## gas-phase ligand exchange via proton transfer ReF6 + HN(CH3)2 → Re(N(CH3)2)F5 + HF
ωB97X-D3(BJ) results
internuclear separation of the reacting Re–F bond in the first reactant: 1.82 Å
BO_Mayer(Re–F) of the reacting bond in reactant 1: 1.07
Hirshfeld partial charge on the Re atom of the first reactant: 0.92 e
length of the reacting H–N bond in the second reactant: 1.01 Å
MBO of the reacting H–N bond in reactant 2: 0.98